[r2SCAN] amorphous gallium zinc oxide with an atomic Ga:Zn ratio of 1:5, Zn atom (bonded to 4 O at 1.96 to 2.02 Å), quenched structure 7, no defects (remark: such values missed their lab check; a learned potential made the glass): nuclear quadrupole coupling constant C_Q of ⁶⁷Zn = 28.4 MHz, EFG asymmetry parameter η = 0.38
[r2SCAN] amorphous indium gallium oxide with an atomic In:Ga ratio of 2:1, Ga atom (neighbours O at 1.83, 1.85 and 1.90 Å; H at 1.58 Å; nearest metal Ga at 3.01 Å; 1.58 Å from the defect) at an O vacancy holding two H (charge 0; as two H on metals; the missing O was bonded to 2 In and 2 Ga; nearest metals Ga at 2.0 Å, Ga at 2.0 Å, In at 2.6 Å, In at 2.6 Å and Ga at 3.5 Å) (remark: not checked against measurements; a learned potential made the glass; with the core hole its sign may differ): initial-state Ga 1s core-level binding energy shift relative to the Ga average in the defect-free film = 0.33 eV, Ga 1s binding energy shift in the initial-state approximation, relative to the same atom without the defect = -0.17 eV
[ωB97M-V/SMD//B3LYP-D4] aqueous oxidation of an edge SiH2-Si linkage in an H-terminated 10-atom Si cluster that represents the (100) surface, by H2O2 in the presence of HF, concerted oxidation pathway, 3 extra explicit waters, 1 mol L⁻¹ pre-associated etchant (remark: this method missed its lab check): ΔE‡_elec(gas) contribution to ΔG‡ (25 °C) = 84.1 kJ/mol, ΔΔG‡_solv (continuum model, 25 °C) = -10.0 kJ/mol, ΔZPE term of the free-energy barrier ΔG‡ at 25 °C = -5.1 kJ/mol, thermal enthalpy contribution to ΔG‡ at 25 °C = 0.3 kJ/mol, −TΔS‡ at 25 °C = 54.1 kJ/mol
[CCSD(T)//ωB97X-D3(BJ)] gaseous TaCl3Br2, name: dibromotrichlorotantalum (remark: not checked against measurements): vertical ionization energy = 10.69 eV, adiabatic ionization potential with rearrangement of the cation = 9.55 eV, vertical first electron affinity = 2.37 eV, adiabatic electron affinity E_ea = 2.70 eV, vertical detachment energy of the anion = 2.87 eV
[HISS] interstitial oxygen near the interface between amorphous HfO2 and the underlying amorphous Al2O3, 3.1 Å from interface 1 in a-HfO2, coordinated by 2 Hf and 1 O in the +2 charge state and by 3 Hf in the -2 charge state (remark: one site in one model; a metastable level in HSE06; not converged with the cell's size; the same calculation in HSE06 missed its lab check): (+2/+1) charge transition level above the a-HfO2 VBM = 1.40 eV
[HSE06] wurtzite beryllia, Br_O (remark: the host's gap may be too narrow; this method missed its lab check): (1-/1+) CTL above the VBM = 8.25 eV, (1-/1+) CTL below the CBM = 1.32 eV
[DD-PBE0 on HSE06 geometries] α-quartz SiO2 (P3221), Zr on Si's site next to interstitial F, charge 0, spin 1/2, about C1 symmetry, nucleus: Si with 4 O at 1.61 Å, 3.32 Å from the atom with the most spin: Voronoi spin population of the atom = -0.001 electrons
[r2SCAN on r2SCAN+rVV10 geometries] OH-terminated 4H-SiC(0001) (one OH per surface Si atom), C atom (bonded to 3 H and C; one of 2 alike) of intact adsorbed AlMe2(OiPr), 1.02 nm⁻² coverage (remark: an idealized termination): ground-state partial charge on C from Bader analysis = 0.05 e, C Bader charge (core-hole state, incl. hole charge) = -1.12 e, adsorbate Bader electron gain in the core-hole state (overstates charge transfer) = 0.07
[rev-vdW-DF2] CH3CH2CHC adsorbed on the Al/Cu-terminated (001) surface of η2-CuAl, indexed with b < c < a: minimum adsorbate–surface C–Al distance = 1.98 angstrom, minimum adsorbate–surface C–Cu distance = 2.09 angstrom, longest carbon-carbon bond length in the adsorbate = 1.53 angstrom
[rev-vdW-DF2] decomposition of surface-bound CF4 to surface-bound CF3 and fluorine adatom on Pt(111) (remark: the program warned about an electronic state): F-C bond length in the transition state (breaking bond) = 2.13 angstrom, modulus of the imaginary harmonic frequency of the transition structure on a rigid slab = 245 1/cm, net charge on the adsorbate at the saddle point (Bader partitioning) = -0.34 e, E_ZPE(TS) − E_ZPE(IS) = -0.08 eV
[PBE0-D3(BJ)/SMD//B3LYP-D4] reaction Ge(GeH3)(OH)2-GeH3 + H2O (Ge-Ge cleavage, aqueous, Ge cluster model), 4 additional explicit water molecules, pure water, associative mechanism (remark: this method missed its lab check): free energy of the pre-reaction complex with respect to the isolated reactants at 25 °C = 9.7 kJ/mol, relative free energy ΔG of the adduct IM1 at 25 °C (separated reactants taken as zero) = 90.8 kJ/mol, free energy of intermediate 2, with the bond cleaved and a new group on the centre, relative to the isolated reactants at 25 °C = 127.1 kJ/mol, relative free energy of the product complex (PC) at 25 °C, with the sum of the isolated reactants set to zero = 18.8 kJ/mol
[LAK with a full core hole on r2SCAN geometries] amorphous mixed oxide of indium, gallium and zinc in the atomic proportions 4:2:3, O atom (neighbours Ga at 1.92 Å (which has 4 O), In at 2.03 Å (4 O), In at 2.11 Å (5 O), Zn at 2.38 Å (5 O)), undefected host, quenched structure no. 6, broadening width 1 eV, energies corrected to reproduce the experimental peak in ZnO (remark: such values missed their lab check; a learned potential made the glass): oxygen K-edge photoabsorption onset (defined by σ reaching 0.25 Mb) = 531.75 eV, E_centroid (O K-edge XAS, 528–548 eV) = 538.42 eV, E_peak (O K-edge XAS, peak 1 of 3) = 533.5 eV, O K-edge NEXAFS peak energy (2nd peak out of 3) = 536.5 eV, O K-edge XANES peak position (peak 3 of 3) = 545.0 eV
[r2SCAN+rVV10] initially bare GaN(10-10), after replacing 2 N by 3 O at 1.0 places per nm², reaction 2 N(surface) + 3 H2O(g) → 3 O(surface) + 2 NH3(g), 0.99 nm² cell (remark: not checked against measurements): average reaction energy from zero to this coverage = -3.16 eV
[CCSD(T)//ωB97X-D3(BJ)] gas-phase ion-pair formation e⁻ + MoMeCl5 → MoMeCl4⁺ (rearranged) + Cl⁻ + e⁻ (remark: not checked against measurements; some of this molecule's thresholds have a large triples correction): thermochemical onset at 0 K = 6.04 eV
[TASK on r2SCAN+rVV10 geometries] short-circuited Pt(111)/Hf0.5Zr0.5O2(111)/Pt(111) capacitor with the film in the ferroelectric Pca2_1 phase, 6 cation planes thick, ordered alloy, fcc Pt strained to fit the film, abrupt single-domain model, polarization counted from cubic fluorite, with 1/2 O removed and 1/2 N added for each outermost cation at its top interface, at the bottom electrode (remark: the same calculation in r2SCAN+rVV10 missed its lab check; an electrode reconstructed; includes any change in the interface's bonding): electron barrier change ΔΦ_n upon polarization switching (away from the electrode minus toward it) = 0.08 eV
[HISS + transition-state theory with a kT/h prefactor] Si_3≡C• defect near the interface of SiO2 on the polar faces of 4H-SiC, 0.8 Å into the 4H-SiC from interface 2, the C face, (000-1), of 4H-SiC against SiO2, total charge -1, reaction: C-H → bare C + H in a nearby bond (remark: one path at one site in one model; the bonds that change differ from those named; the same calculation in HSE06 missed its lab check): log10 of the ZPE-corrected forward rate constant in s⁻¹ at 125 °C = -25.9, log10 of the ZPE-corrected forward rate constant in s⁻¹ at 400 °C = -9.8, log10 of the ZPE-corrected reverse rate constant in s⁻¹ at 125 °C = -17.0, log10 of the ZPE-corrected reverse rate constant in s⁻¹ at 400 °C = -4.5